Computed values

Crystal	Space group	Theory	Bulk modulus [GPa]
La₃Pt₈Ga₃	Pnnm, orthorhombic	r²SCAN+rVV10	140
Ba₃ZnAl₄	P6₃mc, hexagonal	r²SCAN	34